Calculated properties

WC predicts that Li2CaAsP in I4mm (on the lattice of Li2BaAsP) has a density of states within about 0.2 eV of the Fermi level of 0.159 states/eV per atom.